Crystal  Case  Method  Remark  Specific surface energy (mean of both faces) [J m⁻²]  Energy with respect to the bulk monoclinic (P21/c) phase [meV per cation]  Polymorph energy of the bulk from which the slab was cut, measured from the monoclinic (P21/c) bulk [meV per cation]
free-standing (110) slab of polar orthorhombic (Pca21) ZrO₂ with 8 cation layers  polar c axis, 1×2 supercell, clean surfaces  one-shot HSE06 on r2SCAN+rVV10 orbitals and geometries  not checked against measurements  1.5  506.4  62.4